Within hybrid DFT (HSE06), a neutral vanadium interstitial in HfO8SrV2 (P-3m1, #164) (simulation box of 36 atoms) (remark: doubtful) is found to have a calculated largest spacing between adjacent energy levels near the Fermi level of 2.163 eV. AuK2P (Cmcm, #63) was studied in DFT (r2SCAN), where its calculated largest spacing between adjacent energy levels near the Fermi level equals 1.131 eV and its calculated electronic gap between occupied and empty levels equals 1.131 eV. Within hybrid DFT (HSE06), gamma-tungsten(VI) oxide is found to have a calculated largest spacing between adjacent energy levels near the Fermi level of 2.995 eV and a calculated electronic gap between occupied and empty levels of 2.995 eV. Measurements on WO3 (P21/c) find a band gap of 2.6 eV. Within HSE06+D3(BJ), HfSn2S2Se4 (P3m1) is found to have a calculated largest spacing between adjacent energy levels near the Fermi level of 1.310 eV and a calculated electronic gap between occupied and empty levels of 1.310 eV.